Q: What does DFT (r2SCAN) give for orthorhombic intermetallic ZrMn5Al in Pnma?
A: The N(EF) is 0.53 per eV per atom.